Q: What does HSE06 ΔSCF on r2SCAN+rVV10 geometries give for an F atom (bonded to Hf of the surface; one of 2 alike) of reacted NF3 (split into NO (with O from the slab, with no bond to the surface) and 3 × F (on Hf)) on a-HfO₂ (6.7 F/nm²) (areal coverage of 0.84 per square nanometer) (remark: its lab check passed, but had no case like this; one small patch, and a learned potential made the glass; the surface is metastable, as it has a lower form; other products may be lower)?
A: The core-level F 1s binding energy (from the vacuum level of the adsorbate-free surface, calibrated to one measured line) is 689.93 eV.